1. orthorhombic Ca6Co(CN2)2N3 (P21212): DFT (r2SCAN) B/G ratio 2.04, speed of sound (longitudinal) 5.86 km s⁻¹, shear wave velocity 3.19 km s⁻¹, mean sound speed 3.56 km s⁻¹, Debye characteristic temperature 433 K, κL,min 1.1 W/m-K
2. trigonal intermetallic Mg6RhPd2 (P-3m1): DFT (r2SCAN) (remark: metallic, and in good metals electrons carry most of the heat) B/G ratio 2.79, speed of sound (longitudinal) 4.73 km s⁻¹, shear wave velocity 2.33 km s⁻¹, mean sound speed 2.62 km s⁻¹, Debye characteristic temperature 302 K, κL,min 0.79 W/m-K
3. monoclinic BiMgCrO5 (bismuth magnesium chromium oxide) (P21/c): r²SCAN+U B/G ratio 2.28, speed of sound (longitudinal) 4.52 km s⁻¹, shear wave velocity 2.38 km s⁻¹, mean sound speed 2.66 km s⁻¹, Debye characteristic temperature 330 K, κL,min 0.90 W/m-K
4. cubic Cu6CoGeS8 (F-43m): DFT (r2SCAN) (remark: metallic, and in good metals electrons carry most of the heat) B/G ratio 3.07, speed of sound (longitudinal) 5.22 km s⁻¹, shear wave velocity 2.49 km s⁻¹, mean sound speed 2.80 km s⁻¹, Debye characteristic temperature 320 K, κL,min 0.84 W/m-K
5. orthorhombic RbSrCl3 (rubidium strontium chloride) (Pnma): r²SCAN+rVV10 B/G ratio 2.63, speed of sound (longitudinal) 3.46 km s⁻¹, shear wave velocity 1.74 km s⁻¹, mean sound speed 1.95 km s⁻¹, Debye characteristic temperature 182 K, κL,min 0.38 W/m-K
6. LiCa2ReN4 (P21/m): DFT (r2SCAN) B/G ratio 2.78, speed of sound (longitudinal) 5.25 km s⁻¹, shear wave velocity 2.59 km s⁻¹, mean sound speed 2.91 km s⁻¹, Debye characteristic temperature 366 K, κL,min 1.0 W/m-K
7. cubic intermetallic ErTl3 (Pm-3m): DFT (r2SCAN) (remark: metallic, and in good metals electrons carry most of the heat) B/G ratio 3.42, speed of sound (longitudinal) 2.50 km s⁻¹, shear wave velocity 1.15 km s⁻¹, mean sound speed 1.29 km s⁻¹, Debye characteristic temperature 130 K, κL,min 0.30 W/m-K
8. hexagonal intermetallic CaNi4Zn (P-6m2): DFT (r2SCAN) (remark: metallic, and in good metals electrons carry most of the heat) B/G ratio 2.01, speed of sound (longitudinal) 5.55 km s⁻¹, shear wave velocity 3.04 km s⁻¹, mean sound speed 3.39 km s⁻¹, Debye characteristic temperature 419 K, κL,min 1.1 W/m-K
9. triclinic Bi2MgTiO6 (bismuth magnesium titanium oxide) (P1): DFT (r2SCAN) B/G ratio 1.69, speed of sound (longitudinal) 3.90 km s⁻¹, shear wave velocity 2.24 km s⁻¹, mean sound speed 2.49 km s⁻¹, Debye characteristic temperature 310 K, κL,min 0.82 W/m-K
10. NbRh3Al2 (P4/mmm): DFT (r2SCAN) (remark: metallic, and in good metals electrons carry most of the heat) B/G ratio 1.87, speed of sound (longitudinal) 6.55 km s⁻¹, shear wave velocity 3.66 km s⁻¹, mean sound speed 4.07 km s⁻¹, Debye characteristic temperature 503 K, κL,min 1.3 W/m-K
11. monoclinic PtIrO4 (platinum iridium oxide) (P2/m): DFT (r2SCAN) B/G ratio 2.52, speed of sound (longitudinal) 5.66 km s⁻¹, shear wave velocity 2.88 km s⁻¹, mean sound speed 3.23 km s⁻¹, Debye characteristic temperature 436 K, κL,min 1.3 W/m-K
12. orthorhombic Ag2S (silver sulfide) (Cmcm): DFT (r2SCAN) B/G ratio 3.75, speed of sound (longitudinal) 2.65 km s⁻¹, shear wave velocity 1.17 km s⁻¹, mean sound speed 1.33 km s⁻¹, Debye characteristic temperature 144 K, κL,min 0.37 W/m-K; vs observed: Ag2S (α, monoclinic, P21/c): Debye temperature 70 K
13. cubic intermetallic Ta6RhAu (Pm-3): DFT (r2SCAN) (remark: metallic, and in good metals electrons carry most of the heat) B/G ratio 2.18, speed of sound (longitudinal) 4.69 km s⁻¹, shear wave velocity 2.51 km s⁻¹, mean sound speed 2.80 km s⁻¹, Debye characteristic temperature 322 K, κL,min 0.81 W/m-K
14. orthorhombic Y6Al3O (yttrium aluminum oxide) (Cmc21): DFT (r2SCAN) (remark: metallic, and in good metals electrons carry most of the heat) B/G ratio 2.05, speed of sound (longitudinal) 4.87 km s⁻¹, shear wave velocity 2.64 km s⁻¹, mean sound speed 2.95 km s⁻¹, Debye characteristic temperature 298 K, κL,min 0.65 W/m-K
15. orthorhombic intermetallic Sr4Ag3Sn (Pmm2): DFT (r2SCAN) (remark: metallic, and in good metals electrons carry most of the heat) B/G ratio 2.07, speed of sound (longitudinal) 3.16 km s⁻¹, shear wave velocity 1.71 km s⁻¹, mean sound speed 1.91 km s⁻¹, Debye characteristic temperature 178 K, κL,min 0.36 W/m-K
16. triclinic C5H11Cl2O3V (P-1): r²SCAN+rVV10 B/G ratio 1.80, speed of sound (longitudinal) 3.58 km s⁻¹, shear wave velocity 2.02 km s⁻¹, mean sound speed 2.25 km s⁻¹, Debye characteristic temperature 313 K, κL,min 0.93 W/m-K